hybrid DFT (HSE06) run on 4H-SiC, iron in an interstitial position (Fe_i), 4H phase, charge q = 0, 2 unpaired spins (remark: from a small supercell, whose images affect the defect strongly) finished: radial distance R of the 3 nearest Si atoms from Fe = 2.23 angstrom, radial force constant kr between Fe and each of its 3 nearest Si neighbours = 7.7 eV/Å², Fe–Si distance (4th nearest Si atom) = 2.29 angstrom, Fe–Si stretching force constant for the 4th nearest Si atom = 3.9 eV/Å², distance from Fe to each of its 5th through 6th closest Si neighbors = 2.30 angstrom, radial spring constant between iron and the 5th to 6th closest silicon atoms = 4.3 eV/Å²
hybrid DFT (HSE06) run on diamond cubic Si, iron in an interstitial position (Fe_i), charge q = 0, 2S = 2 (remark: from a small supercell, whose images affect the defect strongly) finished: radial distance R of the 4 nearest Si atoms from Fe = 2.39 angstrom, radial force constant kr between Fe and each of its 4 nearest Si neighbours = 3.1 eV/Å², distance from Fe to each of its 5th through 10th closest Si neighbors = 2.73 angstrom, radial spring constant between iron and the 5th to 10th closest silicon atoms = 1.1 eV/Å²
DFT-PBEsol run on zincblende GeSi, germanium-site iron (Fe_Ge), ordered cell, neutral defect (remark: from a small supercell, whose images affect the defect strongly) finished: radial distance R of the 4 nearest Si atoms from Fe = 2.23 angstrom, radial force constant kr between Fe and each of its 4 nearest Si neighbours = 8.7 eV/Å²